DFT results

With r²SCAN, we obtain for Mg₄Zn₃ in I4/mmm a Bader partial charge averaged over Mg sites of 0.98 e and a Bader partial charge averaged over Zn sites of -1.30 e.
With r²SCAN+rVV10, we obtain for SrIn₂Se₄ in I422 a Bader partial charge averaged over Sr sites of 1.57 e, a Bader partial charge averaged over In sites of 1.11 e and a Bader partial charge averaged over Se sites of -0.95 e.
With r²SCAN+rVV10, we obtain for CsAcPo2 in R-3m a Bader partial charge averaged over Cs sites of 0.75 e, a Bader partial charge averaged over Ac sites of 1.86 e and a Bader partial charge averaged over Po sites of -1.30 e.
With r²SCAN, we obtain for SrMg₃Cu in P2₁/m a Bader partial charge averaged over Sr sites of 1.22 e, a Bader partial charge averaged over Mg sites of 0.48 e and a Bader partial charge averaged over Cu sites of -2.65 e.